Relaxed structures from a DFT study of Au on Si's site next to In on Si's site in Si (Fd-3m)

They can include metastable forms and reference structures, such as a clean host or a free molecule. Learned potentials proposed many of the starting structures, and made any amorphous part.

A periodic cell (AuInSi254, charge -1, net moment 1 μB), relaxed in r2SCAN:
256
Lattice="-10.8885 10.8885 10.8885 10.8885 -10.8885 10.8885 10.8885 10.8885 -10.8885" pbc="T T T"
Si 9.528 9.526 -9.527
Si 10.888 8.165 -8.164
Si 9.53 6.803 -6.8
Si 9.526 12.248 -6.811
Si 6.808 14.963 -6.798
Si 5.45 5.441 -5.443
Si 10.897 5.453 -5.429
Si 8.163 8.168 -5.449
Si 5.443 10.885 -5.443
Si 8.168 13.604 -5.442
Si 5.449 16.275 -5.385
Si 4.084 4.083 -4.083
Si 9.529 4.085 -4.082
Si 6.813 6.803 -4.08
Si 12.264 6.818 -4.064
Si 4.083 9.524 -4.08
Si 9.522 9.528 -4.091
Si 6.802 12.245 -4.08
Si 4.082 14.931 -4.042
Si 5.45 2.724 -2.726
Si 10.897 2.738 -2.714
Si 2.722 5.444 -2.723
Si 13.641 5.447 -2.72
Si 8.186 5.455 -2.712
Si 5.448 8.164 -2.722
Si 10.898 8.2 -2.72
Si 2.72 10.874 -2.708
Si 8.165 10.89 -2.723
Si 5.444 13.586 -2.694
Si 2.721 16.328 -2.716
Si 4.085 1.366 -1.363
Si 9.53 1.367 -1.364
Si 6.813 4.087 -1.364
Si 4.083 6.805 -1.362
Si 1.353 9.522 -1.354
Si 6.809 9.525 -1.36
Si 1.36 14.971 -1.356
Si 6.791 14.983 -1.356
Si 12.264 4.103 -1.349
Si 9.556 6.82 -1.347
Si 4.08 12.233 -1.343
Si 5.442 0.001 -0.002
Si 10.888 0.002 -0.002
Si 16.331 0.001 -0.001
Si 2.721 2.725 -0.002
Si 8.163 2.718 0.001
Si 13.614 2.722 0.002
Si 5.448 5.445 -0.003
Si 10.898 5.447 0.033
Si 2.719 8.165 -0.001
Si 8.173 8.169 0.002
Si 5.447 10.881 0.008
Si 2.718 13.607 0.006
Si 0.004 16.338 0.003
Si 5.434 16.34 0.003
Si 4.085 -1.361 1.36
Si 9.528 -1.36 1.359
Si 14.974 -1.361 1.36
Si 1.369 1.356 1.359
Si 6.802 1.36 1.359
Si 12.25 1.361 1.36
Si 17.694 1.359 1.36
Si -1.348 4.068 1.361
Si 4.083 4.087 1.357
Si 9.522 4.075 1.361
Si 14.97 4.082 1.365
Si 1.353 6.813 1.355
Si 6.809 6.807 1.359
Si 4.081 9.526 1.36
Si 9.538 9.528 1.361
Si 1.352 12.249 1.365
Si 6.806 12.249 1.363
Si -1.356 14.981 1.36
Si 4.08 14.97 1.363
Si 1.364 17.697 1.362
Si 12.195 6.736 1.519
Si 5.442 -2.722 2.723
Si 16.331 -2.723 2.722
Si 2.726 -0.003 2.722
Si 8.163 -0.002 2.72
Si 13.614 0.001 2.719
Si 19.052 -0.002 2.72
Si 0.01 2.715 2.719
Si 5.443 2.724 2.718
Si 10.885 2.714 2.726
Si 16.333 2.72 2.724
Si -2.706 5.423 2.724
Si 8.165 5.444 2.723
Si 2.72 5.459 2.707
Si -0.011 8.17 2.72
Si 5.447 8.175 2.714
Si 2.717 10.886 2.719
Si 8.173 10.888 2.721
Si -0.012 13.608 2.727
Si 5.444 13.608 2.722
Si -2.721 16.33 2.726
Si 2.718 16.33 2.725
Si 13.604 5.384 2.789
Si 10.847 8.158 2.776
Si 14.973 -4.085 4.087
Si 1.361 -1.361 4.082
Si 6.806 -1.362 4.081
Si 12.257 -1.362 4.077
Si 17.691 -1.363 4.081
Si 4.084 1.365 4.079
Si 9.526 1.355 4.081
Si 14.972 1.357 4.086
Si 12.243 4.037 4.124
Si 1.36 4.101 4.063
Si 6.802 4.087 4.078
Si -1.363 6.803 4.085
Si 4.08 6.824 4.066
Si 9.493 6.804 4.118
Si 1.352 9.531 4.082
Si 6.806 9.53 4.082
Si 12.241 9.522 4.095
Si -1.389 12.236 4.069
Si 4.08 12.246 4.079
Si 1.354 14.97 4.088
Si 4.082 17.691 4.083
Si 14.969 6.715 4.169
Si 2.726 -2.719 5.443
Si 8.191 -2.722 5.42
Si 13.61 -2.724 5.447
Si -0.003 0.004 5.435
Si 5.445 0.003 5.442
Si 10.898 -0.003 5.436
Si 8.168 2.725 5.437
Si 2.723 2.753 5.413
Si 0.001 5.448 5.442
Si 5.444 5.473 5.419
Si 2.718 8.172 5.44
Si -0.012 10.894 5.441
Si 5.444 10.888 5.441
Si -2.725 13.61 5.443
Si 2.722 13.605 5.438
Si 13.611 2.691 5.475
Si 10.885 5.439 5.452
Si -2.714 8.164 5.457
Si 8.145 8.17 5.467
Si 13.61 8.155 5.451
Si 10.884 10.884 5.455
Si 9.531 -6.805 6.805
Si 6.837 -4.081 6.771
Si 12.245 -4.082 6.81
Si 4.082 -1.356 6.804
Si 9.541 -1.36 6.789
Si 12.248 1.341 6.823
Si 1.355 1.402 6.758
Si 6.808 1.369 6.796
Si -1.364 4.089 6.803
Si 4.082 4.125 6.765
Si 9.525 4.082 6.81
Si -4.082 6.799 6.813
Si 1.36 6.811 6.804
Si 6.791 6.811 6.816
Si 12.246 6.802 6.812
Si -1.356 9.526 6.814
Si 4.08 9.53 6.803
Si 9.521 9.527 6.815
Si -4.09 12.243 6.795
Si 6.807 12.247 6.803
Si 1.354 12.255 6.803
Si 4.085 14.963 6.796
Si 5.497 -2.717 8.122
Si 8.183 0.003 8.144
Si 2.715 0.067 8.106
Si 5.449 2.781 8.108
Si 8.168 -5.445 8.165
Si 10.879 -2.724 8.171
Si -0.004 2.73 8.161
Si 10.889 2.72 8.17
Si -2.722 5.446 8.173
Si 2.721 5.451 8.161
Si 8.166 5.451 8.168
Si -5.444 8.167 8.167
Si 0.004 8.169 8.171
Si 5.434 8.17 8.174
Si 10.888 8.166 8.171
Si -8.162 10.889 8.165
Si -2.721 10.893 8.163
Si 2.718 10.892 8.163
Si 8.164 10.887 8.172
Si 5.449 13.607 8.164
Si 4.08 1.447 9.437
Si 6.837 -6.839 9.529
Si 12.246 -6.8 9.528
Si 4.24 -4.15 9.46
Si 9.504 -4.072 9.538
Si 6.809 -1.331 9.5
Si 1.306 -1.203 9.457
Si -1.396 1.397 9.526
Si 9.526 1.363 9.525
Si 1.358 4.09 9.524
Si 6.807 4.091 9.521
Si -6.809 6.809 9.528
Si -1.361 6.809 9.53
Si 4.08 6.806 9.531
Si 9.528 6.808 9.531
Si -9.521 9.525 9.526
Si -4.083 9.531 9.525
Si 1.364 9.529 9.53
Si 6.802 9.527 9.531
Si 4.082 12.25 9.524
Si 5.427 0.104 10.744
Si 8.191 -8.19 10.888
Si 5.497 -5.488 10.894
Si 10.879 -5.439 10.886
In 2.737 -2.706 10.904
Si 8.128 -2.711 10.899
Si 10.878 -0.001 10.892
Si -0.041 0.055 10.88
Si -2.743 2.746 10.891
Si 2.722 2.729 10.877
Si 8.175 2.736 10.886
Si -0.001 5.449 10.888
Si 5.445 5.445 10.889
Si -8.165 8.168 10.89
Si -2.724 8.17 10.888
Si 2.724 8.168 10.889
Si 8.164 8.166 10.891
Si -10.879 10.879 10.889
Si 9.51 -1.361 12.249
Si 1.353 1.373 12.244
Si 6.791 1.364 12.204
Si -1.367 4.093 12.249
Si 4.082 4.082 12.246
Si -4.087 6.81 12.249
Si 1.367 6.805 12.247
Si 6.808 -4.11 12.279
Si 6.806 6.804 12.253
Au 4.401 -1.18 12.431
Si 2.674 0.001 13.612
Si 8.122 -0.015 13.595
Si -0.004 2.733 13.606
Si 5.441 2.708 13.596
Si 2.726 5.443 13.61
Si -2.725 5.45 13.608
Si 0.01 8.168 13.601
Si 5.427 -2.866 13.716
Si 6.792 -1.406 14.974
Si 4.073 1.346 14.956
Si -1.353 1.36 14.97
Si -4.081 4.081 14.968
Si 1.364 4.082 14.97
Si 6.799 4.074 14.964
Si -1.346 6.805 14.956
Si 5.441 -0.014 16.319
Si -2.718 2.721 16.331
Si 2.728 2.719 16.33
Si -5.439 5.443 16.329
Si 0.004 5.443 16.331
Si 4.082 -1.364 17.692
Si 1.364 1.36 17.692
Si 0.004 2.721 19.053
Si -1.346 1.346 20.415
